Calculated properties

Q: What does ωB97X-D3(BJ) give for SiH₂Br₂ + AlH₃ → SiH₃Br + AlH₂Br (gas-phase ligand exchange)?
A: The length of the new silicon–hydrogen bond in the first reaction product is 1.48 Å, the Mayer bond order of the new Si-H bond in the first product is 0.95, the Hirshfeld charge q(Si) in the first product is 0.31 e, the new Al–Br bond length in the second product is 2.25 Å, the Mayer bond order of the second product's new aluminum–bromine bond is 1.18 and the Hirshfeld charge of the aluminum atom in the second product is 0.49 e.

Task: estimate the B3LYP-D4/C-PCM result for the fifth intermediate in the aqueous cleavage of the Si-H bond of SiH(NH2)2-H (a cluster model of hydrogen-rich nitride or polysilazane) by water (3 further explicit waters, in pure water, associative path; at this point: with the bond broken and a new group on the center).
Answer: r(Si–H_leaving) 3.659 Å

Task: estimate the B3LYP-D4/C-PCM result for the second transition state in the aqueous cleavage of the Si-H bond of SiH3-H by F⁻ with NH4⁺ (3 further explicit waters, etchant at 1 mol/L, its parts already together, associative path; at this point: Si-H breaks and H transfer).
Answer: r(Si–H_leaving) 1.883 Å and modulus of the imaginary frequency ωi 700 cm^-1

Q: What does B3LYP-D4/C-PCM give for the third transition state in the aqueous cleavage of the Si-H bond of SiH(NH2)2-H (a cluster model of hydrogen-rich nitride or polysilazane) by water (3 further explicit waters, in pure water, associative path; at this point: 2 H transfers)?
A: The r(Si–H_leaving) is 1.486 Å and the modulus of the imaginary frequency ωi is 1081 cm^-1.

Task: estimate the B3LYP-D4/C-PCM result for the first transition state in the aqueous oxidation of the Si-H bond of SiH(GeH3)2-H (a cluster model of SiGe) by H2O2 with NH3 (3 further explicit waters, etchant at 1 mol/L, its parts already together, multistep oxidation; at this point: Si-O forms and H transfer).
Answer: r(Si–H_leaving) 1.483 Å, modulus of the imaginary frequency ωi 95 cm^-1, length of the forming Si–O bond 2.287 Å and angle between the forming bond and the leaving-group bond 80 degrees

Task: estimate the B3LYP-D4/C-PCM result for the intermediate in the aqueous cleavage of the Si-H bond of Si(GeH3)3-H (a cluster model of SiGe) by NH2O⁻ (3 further explicit waters, etchant at 1 mol/L, associative path; at this point: adduct).
Answer: r(Si–H_leaving) 1.499 Å, new Si–O bond length 1.881 Å and angle between the newly formed bond and the leaving-group bond 89 degrees

Task: estimate the B3LYP-D4/C-PCM result for the second transition state in the aqueous cleavage of the Si-H bond of SiH(NH2)2-H (a cluster model of hydrogen-rich nitride or polysilazane) by OH⁻ (3 further explicit waters, etchant at 1 mol/L, associative path; at this point: Si-H breaks).
Answer: r(Si–H_leaving) 2.396 Å and modulus of the imaginary frequency ωi 341 cm^-1

Q: What does ωB97X-D3(BJ) give for an intermediate of the gas-phase oxidative addition Ir(EtCp)(CO) + SiH2Cl2 → IrH(SiHCl2)(EtCp)(CO) (triplet, with both the old and the new bonds)?
A: The Si-H internuclear distance for the bond broken in going from reactants to products is 1.61 Å, the Mayer bond index of the Si-H bond that the reaction cleaves is 0.67, the iridium–silicon distance for the bond that the reaction forms is 2.36 Å, the Mayer bond index of the Ir-Si bond that the reaction creates is 0.69, the iridium–hydrogen distance for the bond that the reaction forms is 2.07 Å and the Mayer bond index of the Ir-H bond that the reaction creates is 0.18.